{"formula": "La3Ta2N5Se2", "sg": "I4/mmm", "case": "electrons", "xc": "r2SCAN+SOC", "remark": "The undoped crystal's own electrons and holes change the coefficient by 10 μV/K or more up to 10¹⁸ per cm³ at 600 K and up to 10¹⁹ at 900 K, and the second set's often at heavier doping and lower temperature too. Those values hang on the gap, and on giving electrons and holes the same relaxation time. r2SCAN usually makes a gap too narrow. HSE06 gives these bands a gap of 0.72 eV", "(S²σ/τ)_max at T = 300 K [×10¹⁰ W/(m K² s)]": 4.5, "(S²σ/τ)_max at T = 600 K [×10¹⁰ W/(m K² s)]": 11, "(S²σ/τ)_max at T = 900 K [×10¹⁰ W/(m K² s)]": 24}
{"formula": "rhodium tungsten oxide (Rh2WO6)", "sg": "No. 136", "case": "n-type carriers", "xc": "HSE06+SOC", "(S²σ/τ)_max at T = 300 K [×10¹⁰ W/(m K² s)]": 7.1, "(S²σ/τ)_max at T = 600 K [×10¹⁰ W/(m K² s)]": 25, "(S²σ/τ)_max at T = 900 K [×10¹⁰ W/(m K² s)]": 44}
{"formula": "SrTeSe2", "sg": "No. 6", "case": "n-type carriers", "xc": "r2SCAN+SOC", "remark": "The undoped crystal's own electrons and holes change the coefficient by 10 μV/K or more up to 10¹⁸ per cm³ at 600 K and up to 10¹⁹ at 900 K, and the second set's often at heavier doping and lower temperature too. Those values hang on the gap, and on giving electrons and holes the same relaxation time. r2SCAN usually makes a gap too narrow. HSE06 gives these bands a gap of 0.78 eV", "max. power factor/τ (Seebeck magnitude ≥ 100 μV/K, T = 300 K) [×10¹⁰ W/(m K² s)]": 4.4, "max. power factor/τ (Seebeck magnitude ≥ 100 μV/K, T = 600 K) [×10¹⁰ W/(m K² s)]": 14, "max. power factor/τ (Seebeck magnitude ≥ 100 μV/K, T = 900 K) [×10¹⁰ W/(m K² s)]": 33}
{"formula": "In4As3P", "sg": "No. 25", "case": "hole carriers", "xc": "HSE06+SOC", "(S²σ/τ)_max at T = 300 K [×10¹⁰ W/(m K² s)]": 7.7, "(S²σ/τ)_max at T = 600 K [×10¹⁰ W/(m K² s)]": 26, "(S²σ/τ)_max at T = 900 K [×10¹⁰ W/(m K² s)]": 50}